r²SCAN run on vanadium nitride (V2N) [P-31m], K in solid solution, rich limits from the elemental reference phases or the onset of spontaneous vacancy formation, neglecting secondary compound phases (remark: this method missed its lab check) finished: equilibrium Ea for V-vacancy-assisted diffusion from the ground-state site, V-rich = 4.44 eV, equilibrium activation energy for diffusion by the V vacancy mechanism, relative to its most stable site (N-rich limit) = 2.80 eV